DFT results

crystal, space group, theory, result
C6H12O6, P-1, r2SCAN + SOC, magnitude of the valence-band spin splitting 0.00 meV; spin-splitting coefficient αVB 0.00 eV Å; spin-orbit-induced spin splitting in the conduction band 0.00 meV; conduction-band spin-splitting coefficient α 0.00 eV Å
ZrGeSeS3, Cmc2_1, r2SCAN + SOC, magnitude of the valence-band spin splitting 21 meV; spin-splitting coefficient αVB 0.23 eV Å; spin-orbit-induced spin splitting in the conduction band 0.00 meV
Tl3Ba2PaS6, C2/m, r2SCAN + SOC, magnitude of the valence-band spin splitting 0.00 meV; spin-splitting coefficient αVB 0.00 eV Å; spin-orbit-induced spin splitting in the conduction band 0.00 meV; conduction-band spin-splitting coefficient α 0.00 eV Å
LaAuOS, P2_1, r2SCAN + SOC, magnitude of the valence-band spin splitting 0.00 meV; spin-splitting coefficient αVB 0.08 eV Å; spin-orbit-induced spin splitting in the conduction band 52 meV; conduction-band spin-splitting coefficient α 0.42 eV Å